Calculated properties

According to HISS, a Se vacancy with added F near the interface of h-BN on monolayer WSe2 (1L-WSe₂ side of interface 1, defect-interface separation 1.6 Å) (remark: one site in one model; shallow levels aren't counted; includes a wider rearrangement of the stack) has a charge state of lowest formation energy for E_F at the WSe₂ monolayer VBM of 1 e and a thermodynamically stable charge state q at E_F = E_c of monolayer WSe₂ of -1 e.

According to HSE06+D3(BJ), an O vacancy near the interface of a-Al₂O₃ on ML WSe₂ (interface 1, depth 4.8 Å into a-Al₂O₃, 3 aluminum neighbors) (remark: one site in one model; shallow levels aren't counted; includes a wider rearrangement of the stack; a lower structure may be missing) has a charge state of lowest formation energy for E_F at the WSe₂ monolayer VBM of 2 e and a thermodynamically stable charge state q at E_F = E_c of monolayer WSe₂ of 0.00 e.